Calculated properties

InAl$_3$P$_3$Sb (R3m) by HSE06 => computed widest gap in the density of states around E$_F$ 1.128 eV, computed energy gap between occupied and unoccupied states 1.128 eV